At the DFT-r2SCAN level, LiCd3Co4Mn8S16 (space group #115) shows an E_f of -0.90 eV atom⁻¹.
According to DFT-r2SCAN, Ba2Mg3O5 (space group #59) has an E_f of -2.84 eV atom⁻¹.